Computed values

## HgGaAlTeSe3 (P1)
r²SCAN results
formation energy from the elements: -0.6 eV atom⁻¹

## intermetallic TiNiCuAl (F-43m)
r²SCAN results
unit-cell edge length a: 5.909 Å
D_calc: 6.346 g/cm^3
average nearest-neighbour interatomic distance: 2.559 Å
shortest bond length from Ti to its first coordination sphere: 2.559 Å
first-shell Ti bond distance (max.): 2.559 Å